DFT (r2SCAN) gives Sc2HfN3 (space group Immm, orthorhombic) a width of the transparency window above the lowest plasmon of 0.75 eV, an energy width of the hyperbolic regime of 0.00 eV, a chroma of 70, a color coordinate L* of 46, an a* (redness/greenness) of 70 and a b* value of 3.
hybrid DFT (HSE06) predicts that CaBr2·2H2O (space group C2/m) has a calculated min. direct gap of 5.94 eV and a calculated E_g (with SOC) of 5.86 eV.
hybrid DFT (HSE06) gives Bi2GeTe4 (space group R-3m) a calculated band gap of 0.86 eV. As measured, Bi2GeTe4 (R-3m) has a band gap of 0.18 eV.
DFT (r2SCAN) gives Mg2CdZn2S5 (space group I-4m2, tetragonal) a calculated band gap of 2.82 eV.
DFT (r2SCAN) predicts that CoSn (space group P6/mmm, hexagonal) has a K_0 of 111 GPa.
r2SCAN+U predicts that Li4NiSi2O7 (space group Cc) has a wavenumber of the strongest IR band of 819 cm-1, a maximum IR mode intensity of 979 km/mol per formula unit, a ΣI_IR/V (all modes) of 57.65 km/mol per Å³, an IR intensity ratio I_max/ΣI of 12 % and a highest Γ-point phonon frequency without LO–TO splitting of 1016 cm-1.
hybrid DFT (HSE06) gives NaPtGaO4 (space group Imma, orthorhombic) (temperature: 300) a lattice thermal conductivity along the c axis at 300 K (BTE, HSE06) of 19.64 W m-1 K-1.
DFT (r2SCAN) gives WFeSi (space group F-43m, cubic) a magnetic moment per atom of 0.00 μB/atom.
DFT (r2SCAN) predicts that Tl2SeS (space group Fmmm, orthorhombic) has a heat of formation of -0.35 eV per atom.
hybrid DFT (HSE06) gives CaSnGeO5 (space group C2/c, monoclinic) an a-axis lattice thermal conductivity at 300 K (BTE, HSE06) of 2.10 W m-1 K-1, a lattice thermal conductivity along the b axis at 300 K from the Boltzmann transport equation with HSE06 of 1.78 W m-1 K-1, a lattice thermal conductivity along the c axis at 300 K (BTE, HSE06) of 2.08 W m-1 K-1, a thermal-conductivity-weighted median phonon mean free path at 300 K from HSE06 BTE calculations of 4.0 nm, a direction-averaged LTC in the isotopically pure limit at 300 K (phonon BTE at the HSE06 level) of 2.09 W m-1 K-1 and a fractional four-phonon scattering rate Γ_4/Γ_tot of heat-carrying phonons at 300 K from the HSE06 Boltzmann transport equation (BTE) of 21.1 %.
derived from AMSET without the carriers' screening of phonons (r2SCAN's bands fitted to HSE06's, with spin-orbit coupling), and from the phonons' Boltzmann equation (r2SCAN+rVV10) predicts that pyrite-type MgSe2 has a maximum n-type thermoelectric figure of merit at 600 K (κ_L scaled from 300 K) of 0.271.
r2SCAN, from the optical spectrum gives SrPt6As2 (space group Pa-3, cubic) a Drude plasma frequency of 1.85 eV.
strained cells' stresses (r2SCAN+rVV10) gives MgHgSeS (space group P3m1, trigonal) a longitudinal elastic constant c_l (input to AMSET) of 75 GPa.
DFT (r2SCAN) predicts that the (105) surface of Sr3GeBr2 (space group Immm) has a surface formation energy of 0.33 J m⁻².
r2SCAN+rVV10 predicts that the (100) surface of Cu2ZrTe3 (space group C2/m) has a work function φ of 4.50 eV.
DFT (r2SCAN) predicts that a MnFe4Ga(1 0 0) slab (space group P-1, triclinic) has a work function φ of 4.60 eV.
hybrid DFT (HSE06) gives Ag2Mo3Te3O16 (space group C2) a calculated min. direct gap of 3.40 eV. In the lab, it shows a band gap of 2.85 eV.
DFT (r2SCAN) gives Hf3Sn (space group P6_3/mmc, hexagonal) a D_calc of 12.65 g/cc, an energy relative to competing phases of 36 meV/atom, a cohesive energy per atom of 5.84 eV per atom and a DOS at the Fermi level of 0.68 per eV per atom.
DFT (r2SCAN) gives Ba2MnZn2As2O2 (space group I4/mmm) a calculated band gap of 0.00 eV.
r2SCAN, with independent particles gives TiWB (space group Cmcm) a film extinction coefficient at 193 nm of 2.69, an index of refraction of the film at 193 nm of 1.68 and a layer thickness d (OD = 3, λ = 193 nm) of 40 nm.
DFT (r2SCAN) gives Cu4ZrTe4 (space group P-43m, cubic) a G of 27 GPa and a modulus of elasticity in tension of 69 GPa.
r2SCAN+rVV10 predicts that a TaW8(1 0 1) slab (space group I4/mmm, tetragonal) has a work function φ of 4.18 eV.
r2SCAN+U predicts that MgV3O7 (space group Pnma, orthorhombic) (remark: without scattering by spins) has an average κ_L at 300 K without isotope scattering (r2SCAN+U, phonon BTE) of 2.38 W m-1 K-1.
DFT (r2SCAN) predicts that Y4Zr3O12 (space group P1, triclinic) has a Debye average elastic wave velocity (v_m) of 4.24 km s⁻¹, a longitudinal sound velocity along the fastest direction of 7.55 km s⁻¹, a minimum sound velocity over all directions of 3.18 km s⁻¹, an acoustic impedance Z (polycrystal) of 39.3 MRayl and a Cahill minimum thermal conductivity κ_min at 300 K of 1.20 W m-1 K-1.